Ag2Au [No. 139] was studied in r2SCAN meta-GGA, where its reflectance (450 nm) equals 57 %, its reflectance (550 nm) equals 93 %, its reflectance (633 nm) equals 95 % and its reflectance (650 nm) equals 95 %.

Within r2SCAN meta-GGA, SrCaSi [No. 129] is found to have a bulk over shear modulus of 1.66, a longitudinal sound speed of 4.76 km/s, a transverse sound speed of 2.75 km/s, a mean sound speed of 3.05 km/s, a Debye temperature of 289 K and a minimum lattice thermal conductivity of 0.57 W/(m K).

Cu4InGe [No. 216] was studied in r2SCAN meta-GGA, where its electrons per atom (filled shells, Cu 3d) equals 9.8, its band centre from the Fermi level (filled shells, Cu 3d) equals -3.11 eV, its electrons per atom (filled shells, In 5s) equals 1.3, its band centre from the Fermi level (filled shells, In 5s) equals -5.69 eV, its electrons per atom (filled shells, In 5p) equals 2.3 and its band centre from the Fermi level (filled shells, In 5p) equals -4.47 eV.

MgCoSb [No. 129] was studied in r2SCAN meta-GGA, where its nearest neighbours (Co–Sb) equals 2.58 Å and its nearest neighbours (Mg–Co) equals 2.72 Å.

Within r2SCAN meta-GGA, KCo5S8 [C2/m] is found to have a gap slope with pressure of -38.5 meV/GPa, a calculated gap slope with log volume of 3.07 eV, a calculated least direct gap slope with log volume of 1.22 eV and a hydrostatic bulk modulus of 79.7 GPa.

Tl2PuO4 [No. 12] was studied in r2SCAN meta-GGA, where its volume equals 18.6 Å³ per atom.

Within r2SCAN meta-GGA, LiBiCu2F8 [No. 97] is found to have a sizes of spin moments (with spin-orbit coupling, Cu) of 0.76 μB.

Within r2SCAN+rVV10, Li3NpPu2Te6 [C2/m] is found to have a mean Bader basin volume (Li) of 4.4 Å³, a mean Bader basin volume (Np) of 23.4 Å³, a mean Bader basin volume (Pu) of 23.0 Å³ and a mean Bader basin volume (Te) of 45.7 Å³.